Calculations on the Σ7 (21-30)[0001] symmetric tilt grain boundary in hcp Re with r²SCAN yield a smallest distance between two Re atoms of 2.49 Å.